Relaxed structures from a DFT study of these cases:
- C on O's site with added H near the interface of amorphous Al2O3 on bixbyite In2O3(001)
- C on O's site near the interface of amorphous Al2O3 on bixbyite In2O3(001)

They can include metastable forms and reference structures, such as a clean host or a free molecule. Learned potentials proposed many of the starting structures, and made any amorphous part.

A periodic cell (Al44CHIn48O137, charge +1), relaxed in r2SCAN:
231
Lattice="10.1571 0 0 0 10.1571 0 0 0 26.5713" pbc="T T T"
O 6.601 4.059 0.082
O 1.977 4.548 0.191
O 3.892 9.428 0.315
In 2.668 7.741 0.907
In 0.114 4.962 1.016
In 7.9 2.694 1.119
In 7.604 7.734 1.124
In 0.219 9.808 1.051
In 5.284 0.555 1.236
In 2.728 2.82 1.163
In 5.318 5.415 1.172
O 9.328 1.235 2.075
O 1.201 6.437 2.112
O 6.324 9.096 2.108
O 4.22 4.025 2.196
O 4.006 6.784 2.286
O 9.078 8.65 2.444
O 1.734 9.156 2.382
O 3.667 1.35 2.504
O 8.773 4.149 2.458
O 6.772 6.321 2.484
O 6.513 1.742 2.604
O 1.396 3.642 2.624
In 7.842 0.129 3.293
In 2.664 5.255 3.27
In 9.999 2.699 3.637
In 0.498 7.772 3.615
In 5.52 7.759 3.618
In 4.93 2.692 3.723
In 2.666 0.181 3.939
In 7.808 5.248 4.012
O 4.018 8.751 4.697
O 8.758 1.295 4.836
O 1.367 1.743 4.793
O 6.452 3.711 4.79
O 9.12 6.835 4.777
O 6.806 9.211 4.82
O 3.672 4.176 4.866
O 1.75 6.38 4.853
O 4.104 1.371 5.242
O 9.231 4.064 5.23
O 6.339 6.471 5.205
O 1.257 9.143 5.166
In 5.239 9.997 6.141
In 0.175 0.536 6.172
In 7.794 2.734 6.169
In 2.703 2.758 6.181
In 5.232 4.942 6.186
In 0.175 5.628 6.185
In 2.688 7.821 6.157
In 7.779 7.812 6.167
O 6.345 1.404 7.127
O 1.297 4.12 7.18
O 4.123 6.49 7.167
O 9.216 9.161 7.152
O 1.723 1.344 7.527
O 6.829 4.178 7.521
O 8.766 6.412 7.542
O 3.646 9.248 7.466
O 9.123 1.78 7.6
O 4.036 3.747 7.633
O 1.367 6.886 7.625
O 6.434 8.788 7.571
In 7.761 0.211 8.308
In 2.716 5.344 8.415
In 0.489 2.798 8.681
In 5.606 2.779 8.692
In 4.902 7.821 8.685
In 9.99 7.83 8.731
In 2.712 0.228 9.014
In 7.789 5.299 9.059
O 4.053 1.806 9.793
O 6.449 6.862 9.821
O 6.883 1.378 9.879
O 9.139 3.745 9.863
O 1.726 4.246 9.948
O 1.336 8.862 9.929
O 8.671 9.24 9.879
O 3.637 6.503 10.001
O 4.22 9.23 10.143
O 1.232 1.476 10.248
O 6.368 4.124 10.289
O 9.234 6.501 10.331
In 5.33 0.554 11.137
In 0.001 10.134 11.092
In 2.712 2.781 11.176
In 7.79 2.806 11.266
In 0.176 4.966 11.288
In 5.248 5.672 11.251
In 7.76 7.802 11.274
In 2.833 8.117 11.397
O 4.16 4.03 12.166
O 6.355 9.17 12.186
H 1.633 0.44 12.425
O 3.585 1.091 12.404
O 9.173 1.426 12.353
O 1.272 6.577 12.415
O 6.401 1.838 12.6
O 8.787 4.173 12.647
O 6.813 6.402 12.627
O 9.278 8.82 12.595
C 2.622 10.144 12.623
O 1.39 3.699 12.695
O 4.057 6.894 12.719
In 7.721 0.137 13.384
In 2.745 5.314 13.383
In 4.936 2.77 13.797
In 10.041 2.782 13.913
In 0.25 7.583 13.913
In 5.498 7.737 14.005
In 7.804 5.267 14.169
In 2.453 10.039 14.722
O 3.719 4.148 14.798
O 6.981 8.983 14.85
O 8.791 6.934 14.975
O 6.679 3.541 15.078
O 8.574 1.113 15.194
O 5.648 1.26 15.185
O 0.969 1.514 15.231
O 6.004 6.062 15.261
O 2.123 6.292 15.312
O 4.169 8.883 15.281
O 0.763 9.009 15.313
O 9.335 4.169 15.351
Al 7.148 1.961 15.785
Al 7.936 8.114 15.99
Al 9.966 0.255 16.137
Al 4.747 0.128 16.165
Al 6.019 4.682 16.302
Al 3.081 4.848 16.31
O 3.232 1.044 16.425
O 1.583 3.882 16.505
Al 1.82 2.09 16.837
Al 0.004 4.713 16.795
Al 1.746 7.082 16.87
O 9.037 9.081 17.003
O 4.615 3.998 17.139
O 0.13 6.435 17.289
O 6.981 7.563 17.341
O 7.471 4.829 17.398
O 7.272 2.062 17.541
O 0.522 1.07 17.62
O 5.685 9.942 17.557
O 3.019 6.071 17.681
O 1.444 8.489 17.933
O 9.754 3.903 18.41
Al 7.468 6.273 18.403
Al 9.819 8.124 18.363
Al 7.993 3.419 18.466
Al 5.863 8.372 18.519
O 2.396 2.777 18.553
Al 4.126 3.182 18.631
Al 6.521 0.831 18.742
O 4.16 8.156 18.915
O 5.959 6.475 19.262
Al 2.563 8.729 19.282
Al 0.705 0.695 19.354
O 4.974 1.768 19.379
Al 3.77 6.364 19.361
O 8.764 6.954 19.43
Al 1.079 3.567 19.512
O 6.819 9.388 19.61
O 6.875 3.893 19.714
O 4.212 4.543 19.731
O 9.745 9.472 19.668
O 2.407 0.242 19.775
O 7.703 1.449 20.006
O 2.163 7.232 20.109
O 0.273 2.163 20.266
O 1.819 4.711 20.63
Al 5.906 5.262 20.627
Al 8.214 9.84 20.692
Al 3.941 0.978 20.789
Al 6.51 2.554 20.943
O 4.367 6.337 21.202
Al 8.506 6.809 21.253
O 3.1 2.406 21.536
Al 3.636 4.188 21.515
Al 1.559 6.294 21.474
O 5.572 1.193 21.736
Al 9.339 2.279 21.708
O 7.268 5.693 21.691
O 5.447 3.911 21.803
O 7.861 8.384 21.814
O 3.738 9.476 21.765
O 10.002 6.151 21.956
O 9.139 0.535 22.053
O 7.802 2.979 22.09
Al 4.006 7.718 22.233
O 0.235 3.395 22.617
O 2.359 7.307 22.75
O 1.468 0.929 22.937
Al 1.916 2.795 22.945
Al 6.92 4.216 23.099
O 2.808 4.466 23.069
Al 2.921 10.135 23.187
Al 10.153 0.034 23.416
Al 9.946 4.98 23.391
Al 6.935 8.291 23.376
Al 5.72 1.166 23.491
O 5.216 7.752 23.523
O 0.106 8.524 23.924
O 6.893 10.013 24.001
O 4.088 0.908 24.105
O 8.42 4.67 24.141
O 6.109 5.388 24.147
O 6.172 2.717 24.154
O 7.952 7.345 24.427
O 0.886 5.838 24.498
Al 1.746 7.637 24.49
O 2.506 9.29 24.617
O 1.736 2.996 24.71
O 9.493 1.02 24.788
Al 4.86 6.367 24.904
Al 2.437 4.792 25.034
Al 7.483 5.755 25.278
O 3.151 6.771 25.335
Al 7.922 0.343 25.39
Al 9.447 7.749 25.386
Al 0.476 2.184 25.611
Al 5.35 3.236 25.621
O 4.226 4.603 25.553
Al 3.225 0.429 25.737
O 6.056 6.758 26.273
O 0.888 8.031 26.287
O 8.615 9.131 26.298
O 4.251 1.971 26.416
O 6.94 1.195 26.506
O 9.608 3.2 26.55
O 8.809 6.322 26.524
O 1.596 1.089 26.551

A periodic cell (Al44CHIn48O137, net moment 1 μB), relaxed in r2SCAN:
231
Lattice="10.1571 0 0 0 10.1571 0 0 0 26.5713" pbc="T T T"
O 6.602 4.064 0.069
O 1.972 4.536 0.18
O 3.894 9.425 0.308
In 2.667 7.74 0.912
In 0.116 4.957 1.022
In 7.9 2.694 1.117
In 7.609 7.733 1.127
In 0.218 9.808 1.052
In 5.283 0.553 1.236
In 2.729 2.818 1.167
In 5.326 5.417 1.181
O 9.326 1.236 2.064
O 1.205 6.438 2.104
O 6.325 9.095 2.1
O 4.223 4.021 2.186
O 4.009 6.782 2.281
O 8.771 4.149 2.45
O 9.082 8.651 2.437
O 1.737 9.156 2.373
O 3.667 1.349 2.497
O 6.778 6.321 2.479
O 6.514 1.742 2.594
O 1.392 3.647 2.616
In 7.843 0.13 3.295
In 2.667 5.255 3.275
In 10 2.699 3.641
In 0.5 7.771 3.617
In 5.523 7.76 3.623
In 4.932 2.692 3.725
In 2.668 0.181 3.941
In 7.811 5.247 4.015
O 4.016 8.752 4.688
O 8.76 1.296 4.828
O 1.371 1.743 4.784
O 6.457 3.709 4.782
O 1.75 6.381 4.846
O 9.121 6.835 4.768
O 6.805 9.21 4.813
O 3.676 4.174 4.857
O 4.106 1.37 5.233
O 9.235 4.064 5.221
O 6.342 6.47 5.197
O 1.256 9.144 5.157
In 5.239 9.998 6.146
In 0.178 0.536 6.176
In 7.796 2.736 6.173
In 2.705 2.757 6.184
In 5.235 4.943 6.189
In 0.176 5.628 6.189
In 2.689 7.822 6.159
In 7.782 7.812 6.17
O 6.347 1.406 7.124
O 9.218 9.161 7.148
O 1.301 4.119 7.174
O 4.125 6.492 7.159
O 1.726 1.342 7.521
O 6.832 4.18 7.515
O 8.769 6.41 7.535
O 3.647 9.25 7.46
O 9.126 1.781 7.594
O 4.04 3.746 7.627
O 1.37 6.888 7.62
O 6.435 8.788 7.564
In 7.763 0.212 8.31
In 2.72 5.345 8.418
In 0.491 2.8 8.683
In 5.608 2.78 8.696
In 4.905 7.819 8.685
In 9.995 7.831 8.736
In 2.713 0.227 9.017
In 7.794 5.3 9.059
O 4.056 1.804 9.793
O 6.453 6.862 9.819
O 6.886 1.378 9.881
O 9.142 3.748 9.864
O 1.729 4.246 9.948
O 1.337 8.865 9.936
O 8.668 9.241 9.879
O 3.643 6.503 9.999
O 4.225 9.229 10.139
O 1.238 1.479 10.246
O 6.372 4.122 10.288
O 9.235 6.506 10.329
In 5.335 0.551 11.136
In 10.151 10.144 11.089
In 2.717 2.783 11.177
In 5.252 5.671 11.249
In 7.796 2.809 11.27
In 0.183 4.975 11.29
In 7.759 7.803 11.274
In 2.835 8.118 11.4
O 4.166 4.031 12.17
O 6.345 9.163 12.199
H 1.657 0.435 12.4
O 3.607 1.1 12.421
O 9.18 1.432 12.366
O 1.282 6.584 12.416
O 6.412 1.834 12.609
O 6.816 6.402 12.632
O 9.27 8.832 12.603
C 2.644 10.146 12.622
O 1.402 3.698 12.705
O 8.795 4.176 12.654
O 4.062 6.894 12.723
In 7.72 0.14 13.385
In 2.753 5.315 13.382
In 4.932 2.762 13.791
In 10.05 2.782 13.91
In 0.24 7.592 13.904
In 5.503 7.743 13.998
In 7.812 5.271 14.169
In 2.453 10.031 14.716
O 3.739 4.16 14.807
O 6.977 8.989 14.862
O 8.796 6.934 14.996
O 6.687 3.541 15.086
O 8.576 1.1 15.215
O 5.65 1.263 15.2
O 0.968 1.502 15.242
O 6.013 6.074 15.269
O 2.135 6.278 15.326
O 4.167 8.879 15.298
O 9.341 4.164 15.364
O 0.79 8.977 15.357
Al 7.154 1.96 15.789
Al 7.931 8.114 15.994
Al 9.971 0.245 16.145
Al 4.745 0.129 16.168
Al 6.01 4.682 16.29
Al 3.081 4.863 16.309
O 3.233 1.044 16.437
O 1.593 3.88 16.52
Al 1.821 2.084 16.837
Al 0.018 4.721 16.794
Al 1.749 7.108 16.857
O 9.035 9.075 17.015
O 4.615 4.004 17.149
O 0.142 6.441 17.302
O 7.46 4.836 17.4
O 6.972 7.573 17.35
O 0.522 1.067 17.63
O 7.277 2.062 17.551
O 5.677 9.948 17.569
O 3.021 6.088 17.686
O 1.444 8.493 17.955
O 9.753 3.909 18.411
Al 7.456 6.277 18.401
Al 9.822 8.112 18.365
Al 7.991 3.434 18.453
Al 5.856 8.381 18.521
O 2.396 2.766 18.564
Al 4.124 3.179 18.629
Al 6.526 0.831 18.746
O 4.161 8.161 18.936
O 5.949 6.47 19.267
Al 2.561 8.724 19.3
Al 0.704 0.687 19.357
O 4.978 1.772 19.389
Al 3.774 6.363 19.36
O 8.756 6.947 19.432
Al 1.073 3.562 19.506
O 6.818 9.384 19.615
O 6.878 3.886 19.717
O 4.209 4.538 19.733
O 9.744 9.463 19.677
O 2.406 0.24 19.788
O 7.703 1.436 20.022
O 2.165 7.226 20.125
O 0.268 2.157 20.265
O 1.813 4.703 20.626
Al 5.903 5.253 20.626
Al 8.213 9.832 20.695
Al 3.938 0.975 20.79
Al 6.502 2.546 20.942
O 4.364 6.326 21.209
Al 8.504 6.802 21.252
O 3.099 2.403 21.539
Al 3.632 4.186 21.509
Al 1.561 6.281 21.483
O 5.566 1.187 21.741
Al 9.326 2.271 21.699
O 7.266 5.685 21.689
O 5.442 3.905 21.803
O 7.858 8.376 21.816
O 3.736 9.469 21.767
O 9.999 6.143 21.957
O 9.136 0.529 22.057
O 7.793 2.972 22.092
Al 4.001 7.712 22.234
O 0.223 3.387 22.612
O 2.355 7.304 22.756
O 1.467 0.922 22.931
Al 1.906 2.792 22.934
Al 6.915 4.211 23.098
O 2.79 4.472 23.055
Al 2.918 10.13 23.187
Al 10.153 0.03 23.417
Al 9.94 4.972 23.391
Al 6.932 8.284 23.378
Al 5.718 1.161 23.493
O 5.213 7.75 23.523
O 0.101 8.519 23.92
O 6.892 10.008 24
O 4.087 0.901 24.104
O 8.414 4.663 24.14
O 6.106 5.387 24.14
O 6.167 2.713 24.152
O 7.949 7.337 24.425
O 0.881 5.831 24.495
Al 1.742 7.635 24.495
O 2.499 9.289 24.617
O 1.732 2.991 24.698
O 9.494 1.017 24.786
Al 4.854 6.357 24.904
Al 2.431 4.788 25.028
Al 7.476 5.745 25.283
O 3.147 6.766 25.332
Al 7.923 0.341 25.388
Al 9.442 7.743 25.384
O 4.219 4.594 25.532
Al 0.476 2.184 25.61
Al 5.346 3.233 25.62
Al 3.224 0.428 25.738
O 6.05 6.752 26.268
O 0.886 8.023 26.278
O 8.613 9.127 26.291
O 4.25 1.969 26.411
O 1.597 1.088 26.544
O 6.937 1.198 26.496
O 9.605 3.202 26.539
O 8.807 6.318 26.521

A periodic cell (Al44CHIn48O137, charge -1), relaxed in r2SCAN:
231
Lattice="10.1571 0 0 0 10.1571 0 0 0 26.5713" pbc="T T T"
O 6.556 4.014 0.118
O 1.951 4.514 0.182
O 3.869 9.415 0.321
In 2.648 7.717 0.908
In 0.091 4.935 1.016
In 7.875 2.664 1.128
In 7.584 7.709 1.133
In 0.201 9.789 1.061
In 5.263 0.53 1.242
In 2.703 2.794 1.176
In 5.293 5.392 1.175
O 9.3 1.207 2.079
O 1.182 6.41 2.101
O 6.294 9.063 2.116
O 4.193 4.001 2.209
O 3.984 6.76 2.292
O 1.714 9.124 2.392
O 3.641 1.315 2.515
O 8.748 4.122 2.459
O 6.749 6.291 2.488
O 9.059 8.624 2.45
O 6.488 1.707 2.611
O 1.363 3.618 2.626
In 7.812 0.093 3.309
In 2.643 5.222 3.284
In 0.477 7.73 3.627
In 5.493 7.722 3.645
In 4.901 2.65 3.738
In 9.971 2.663 3.651
In 2.65 0.132 3.964
In 7.773 5.203 4.026
O 3.988 8.7 4.745
O 8.725 1.259 4.839
O 1.338 1.687 4.776
O 6.43 3.652 4.801
O 1.723 6.341 4.841
O 9.09 6.787 4.763
O 6.771 9.166 4.825
O 3.646 4.119 4.876
O 9.193 4.013 5.231
O 6.306 6.415 5.21
O 1.236 9.095 5.184
O 4.088 1.311 5.253
In 0.131 0.488 6.188
In 2.67 2.699 6.188
In 7.764 2.683 6.214
In 5.212 4.868 6.214
In 0.141 5.567 6.193
In 2.645 7.772 6.207
In 7.754 7.765 6.181
In 5.226 9.951 6.194
O 4.075 6.408 7.143
O 9.164 9.116 7.136
O 6.328 1.346 7.171
O 1.259 4.035 7.169
O 1.695 1.284 7.49
O 6.789 4.122 7.537
O 8.719 6.353 7.519
O 9.097 1.724 7.615
O 1.318 6.773 7.586
O 6.419 8.729 7.59
O 3.664 9.195 7.556
O 4.012 3.646 7.655
In 7.75 0.159 8.41
In 2.662 5.236 8.433
In 0.475 2.72 8.725
In 4.882 7.708 8.659
In 9.961 7.795 8.731
In 5.563 2.7 8.762
In 2.611 0.196 9.029
In 7.765 5.258 9.082
O 1.446 8.738 9.639
O 9.101 3.687 9.841
O 6.414 6.822 9.829
O 6.79 1.312 9.94
O 3.977 1.655 9.883
O 3.622 6.403 9.941
O 8.759 9.233 9.921
O 1.707 4.121 9.964
O 1.21 1.406 10.252
O 6.347 4.066 10.287
O 9.199 6.45 10.293
O 4.389 9.025 10.344
H 5.002 8.662 11.034
In 7.81 2.751 11.286
In 0.132 4.863 11.3
In 5.241 5.603 11.305
In 2.591 7.788 11.312
In 7.724 7.797 11.274
In 5.202 0.708 11.38
In 2.635 2.656 11.351
In 0.13 10.033 11.353
O 4.106 4.036 12.152
O 6.152 9.157 12.212
O 1.199 6.309 12.346
O 9.144 1.42 12.377
O 6.814 6.375 12.604
C 1.657 9.2 12.589
O 6.455 1.892 12.656
O 8.765 4.144 12.659
O 4.062 6.836 12.686
O 8.904 8.798 12.659
O 3.697 1.398 12.84
O 1.363 3.585 12.78
In 7.633 0.164 13.439
In 2.707 5.275 13.412
In 0.386 7.852 13.75
In 4.939 2.818 13.872
In 10.001 2.71 13.96
In 5.463 7.773 13.969
In 2.54 0.033 14.202
In 7.926 5.367 14.165
O 3.913 4.364 14.848
O 8.97 7.032 14.909
O 6.954 8.983 14.882
O 6.755 3.616 15.085
O 4.153 9.117 15.085
O 8.709 1.151 15.21
O 5.832 1.298 15.182
O 1.118 1.447 15.173
O 6.155 6.201 15.276
O 2.159 6.307 15.293
O 9.39 4.193 15.383
O 1.116 8.919 15.58
Al 7.288 2.044 15.788
Al 7.997 8.116 15.938
Al 0.029 0.186 16.146
Al 4.764 0.261 16.096
Al 6.018 4.764 16.235
Al 3.105 5.027 16.319
O 3.425 1.332 16.436
O 1.667 3.942 16.492
Al 1.697 7.419 16.647
Al 1.919 2.145 16.787
Al 0.111 4.827 16.764
O 9.1 9.105 16.96
O 4.66 4.137 17.177
O 0.179 6.55 17.273
O 7.471 4.908 17.38
O 7.034 7.654 17.351
O 5.664 10.017 17.532
O 0.619 1.125 17.593
O 7.354 2.118 17.56
O 3.052 6.28 17.633
O 1.428 8.574 18.067
Al 8.031 3.536 18.416
O 9.798 4.001 18.393
Al 7.455 6.337 18.386
Al 9.837 8.136 18.353
Al 5.871 8.466 18.465
O 2.417 2.829 18.573
Al 4.143 3.223 18.583
Al 6.555 0.886 18.71
O 4.205 8.245 18.98
O 5.939 6.496 19.241
Al 0.735 0.708 19.312
Al 3.825 6.422 19.302
Al 2.59 8.76 19.337
O 5.023 1.844 19.403
O 8.759 6.973 19.438
Al 1.087 3.596 19.49
O 6.834 9.435 19.578
O 6.924 3.928 19.715
O 4.209 4.575 19.721
O 9.729 9.519 19.663
O 2.435 0.288 19.815
O 7.712 1.458 20.049
O 0.271 2.181 20.232
O 2.23 7.257 20.165
Al 5.903 5.274 20.603
O 1.812 4.717 20.659
Al 8.214 9.866 20.672
Al 3.94 1.015 20.776
Al 6.49 2.567 20.912
O 4.393 6.331 21.221
Al 8.495 6.824 21.239
Al 3.624 4.225 21.496
Al 1.558 6.308 21.469
Al 9.299 2.283 21.644
O 3.1 2.428 21.552
O 5.555 1.204 21.741
O 7.255 5.714 21.699
O 5.442 3.922 21.789
O 7.843 8.401 21.804
O 3.74 9.475 21.781
O 9.994 6.171 21.956
O 9.133 0.547 22.058
O 7.776 2.984 22.095
Al 3.995 7.716 22.217
O 0.207 3.389 22.596
O 2.357 7.297 22.773
O 1.467 0.927 22.943
Al 1.895 2.801 22.919
Al 6.899 4.228 23.076
O 2.803 4.468 23.084
Al 2.921 10.137 23.188
Al 10.145 0.043 23.406
Al 9.934 4.977 23.368
Al 6.914 8.298 23.355
Al 5.71 1.174 23.484
O 5.197 7.753 23.533
O 0.095 8.53 23.927
O 6.877 10.014 23.999
O 4.088 0.898 24.122
O 8.407 4.685 24.13
O 6.152 2.72 24.164
O 6.091 5.384 24.152
O 7.933 7.364 24.421
O 0.869 5.83 24.499
Al 1.737 7.635 24.49
O 2.491 9.291 24.62
O 1.707 2.986 24.694
O 9.479 1.004 24.798
Al 4.84 6.37 24.902
Al 2.414 4.769 25.02
Al 7.474 5.777 25.25
Al 7.907 0.327 25.388
O 3.136 6.776 25.361
Al 9.433 7.752 25.382
Al 0.458 2.174 25.608
Al 5.322 3.224 25.626
O 4.205 4.599 25.56
Al 3.211 0.419 25.738
O 6.043 6.742 26.277
O 0.868 8.03 26.291
O 8.595 9.118 26.307
O 4.228 1.958 26.428
O 6.92 1.164 26.513
O 8.791 6.314 26.514
O 1.578 1.082 26.557
O 9.58 3.179 26.55

A periodic cell (Al44CHIn48O137, charge +3), relaxed in r2SCAN:
231
Lattice="10.1571 0 0 0 10.1571 0 0 0 26.5713" pbc="T T T"
O 6.551 4.095 0.077
O 1.992 4.566 0.282
O 3.9 9.487 0.327
In 2.692 7.795 0.935
In 0.227 9.855 1.045
In 7.901 2.73 1.087
In 0.101 4.998 1.055
In 7.612 7.782 1.128
In 5.307 0.595 1.224
In 2.721 2.815 1.213
In 5.349 5.456 1.227
O 9.328 1.27 2.063
O 1.212 6.467 2.123
O 6.322 9.126 2.115
O 4.224 4.054 2.206
O 4.016 6.814 2.318
O 9.085 8.689 2.449
O 1.734 9.192 2.387
O 3.681 1.362 2.518
O 8.762 4.162 2.454
O 6.797 6.362 2.5
O 6.525 1.774 2.595
O 1.395 3.655 2.669
In 7.838 0.151 3.281
In 2.669 5.271 3.274
In 9.99 2.699 3.635
In 0.493 7.792 3.61
In 5.526 7.783 3.626
In 4.933 2.699 3.72
In 2.675 0.181 3.941
In 7.804 5.25 4.011
O 4.019 8.755 4.726
O 8.754 1.29 4.837
O 1.359 1.725 4.797
O 6.45 3.709 4.793
O 9.121 6.834 4.769
O 6.807 9.223 4.828
O 3.666 4.168 4.881
O 1.747 6.378 4.859
O 4.11 1.364 5.249
O 9.215 4.055 5.229
O 6.333 6.468 5.21
O 1.264 9.134 5.176
In 7.772 7.802 6.144
In 5.236 9.988 6.143
In 0.17 0.52 6.157
In 2.694 2.726 6.163
In 7.783 2.719 6.155
In 5.23 4.925 6.173
In 0.17 5.614 6.152
In 2.684 7.812 6.153
O 6.339 1.383 7.144
O 9.211 9.142 7.139
O 1.272 4.081 7.157
O 4.116 6.464 7.154
O 6.803 4.145 7.522
O 8.751 6.385 7.526
O 3.655 9.223 7.515
O 1.718 1.313 7.552
O 9.109 1.758 7.592
O 1.364 6.86 7.622
O 6.437 8.772 7.583
O 4.017 3.686 7.65
In 7.772 0.188 8.292
In 2.691 5.28 8.329
In 5.587 2.733 8.683
In 0.465 2.765 8.661
In 4.908 7.792 8.658
In 9.962 7.802 8.684
In 2.683 0.183 9.041
In 7.785 5.256 9.026
O 6.44 6.826 9.813
O 6.864 1.316 9.886
O 4.045 1.739 9.901
O 9.114 3.699 9.862
O 1.68 4.251 9.925
O 3.669 6.352 9.925
O 1.311 8.782 9.915
O 8.694 9.235 9.877
O 4.128 9.122 10.242
O 1.224 1.458 10.271
O 6.356 4.061 10.278
O 9.227 6.47 10.307
In 5.332 0.475 11.098
In 2.667 2.832 11.132
In 0.036 10.107 11.125
In 5.258 5.604 11.209
In 2.706 7.762 11.17
In 7.784 7.776 11.217
In 7.761 2.755 11.253
In 0.13 4.935 11.28
O 4.114 4.051 12.161
O 6.333 9.11 12.176
O 2.182 9.798 12.2
O 9.161 1.401 12.38
O 1.251 6.545 12.408
O 6.337 1.765 12.607
O 8.741 4.137 12.621
O 6.811 6.342 12.578
O 9.219 8.825 12.574
O 3.529 1.286 12.725
O 1.364 3.683 12.703
O 4.01 6.919 12.685
C 2.76 0.319 13.106
In 7.696 0.123 13.365
In 2.721 5.316 13.424
In 4.886 2.789 13.784
In 5.614 7.684 13.816
In 9.999 2.766 13.867
In 0.344 7.785 13.925
In 7.823 5.262 14.149
O 3.65 4.093 14.802
O 8.821 6.987 14.831
O 6.916 8.987 14.841
In 1.981 9.707 15.019
O 6.565 3.565 15.07
O 8.34 1.194 15.2
O 5.41 1.26 15.263
O 0.731 1.372 15.315
O 9.252 4.101 15.305
O 6.04 6.135 15.276
O 4.125 8.731 15.334
O 2.337 6.285 15.456
Al 6.909 1.985 15.799
H 3.922 7.914 15.818
Al 7.949 8.092 15.914
Al 4.594 0.092 16.254
Al 3.034 4.739 16.344
Al 6.012 4.741 16.319
Al 9.58 0.625 16.352
O 1.491 3.78 16.407
O 2.987 0.784 16.505
Al 10.057 4.609 16.758
O 9.191 9.104 16.786
Al 1.743 2.034 16.89
Al 1.652 6.855 17.005
O 4.609 4.001 17.131
O 10.146 6.34 17.17
O 7.471 4.809 17.402
O 7.149 7.615 17.383
O 7.202 2.005 17.536
O 5.582 9.845 17.592
O 0.369 1.191 17.745
O 2.775 5.795 17.847
O 1.422 8.374 17.913
O 9.698 3.848 18.379
Al 7.636 6.275 18.405
Al 9.79 8.199 18.363
O 2.391 2.78 18.499
Al 7.937 3.355 18.493
Al 4.127 3.183 18.638
Al 5.846 8.234 18.609
Al 6.426 0.78 18.77
O 4.087 7.934 18.846
O 4.906 1.726 19.343
O 6.196 6.54 19.336
Al 2.564 8.679 19.302
Al 1.059 3.609 19.445
O 8.916 6.968 19.448
Al 0.682 0.732 19.454
Al 3.345 6.155 19.53
O 6.755 9.38 19.648
O 9.676 9.534 19.606
O 2.379 0.218 19.744
O 6.847 3.886 19.724
O 4.269 4.516 19.745
O 7.669 1.46 19.97
O 0.307 2.234 20.311
O 1.851 4.88 20.338
O 2.078 7.319 20.286
Al 5.946 5.324 20.62
Al 8.179 9.848 20.706
Al 3.943 0.989 20.806
Al 6.535 2.581 20.973
O 4.326 6.327 21.193
Al 8.589 6.805 21.284
O 3.122 2.454 21.543
Al 3.741 4.184 21.514
O 5.574 1.234 21.729
Al 9.349 2.306 21.741
O 7.331 5.687 21.703
Al 1.658 6.178 21.695
O 5.488 3.957 21.838
O 7.899 8.384 21.814
O 3.74 9.518 21.759
O 9.17 0.549 22.02
O 10.055 6.13 22.037
O 7.812 2.981 22.113
Al 4.012 7.75 22.225
O 0.205 3.434 22.634
O 2.573 4.68 22.754
O 1.482 0.985 22.927
Al 1.882 2.868 22.895
O 2.414 7.375 22.86
Al 6.952 4.254 23.122
Al 2.928 0.013 23.203
Al 0.015 0.066 23.417
Al 6.958 8.307 23.377
Al 5.742 1.195 23.495
Al 9.949 5.001 23.469
O 5.231 7.783 23.504
O 0.117 8.563 23.942
O 6.925 10.044 23.979
O 4.111 0.942 24.102
O 6.128 5.437 24.149
O 6.181 2.75 24.154
O 8.423 4.681 24.197
O 7.966 7.372 24.443
O 0.889 5.883 24.576
Al 1.765 7.723 24.556
O 1.761 3.131 24.661
O 2.492 9.377 24.654
O 9.517 1.079 24.77
Al 4.852 6.397 24.903
Al 2.381 4.894 25.171
Al 7.477 5.792 25.304
Al 7.947 0.384 25.376
O 4.163 4.623 25.367
O 3.154 6.834 25.434
Al 9.455 7.785 25.402
Al 0.506 2.263 25.583
Al 5.311 3.289 25.588
Al 3.244 0.496 25.75
O 6.039 6.777 26.287
O 0.892 8.088 26.313
O 8.626 9.176 26.297
O 4.249 2.028 26.419
O 1.613 1.175 26.538
O 6.954 1.224 26.492
O 9.626 3.258 26.536
O 8.808 6.361 26.549
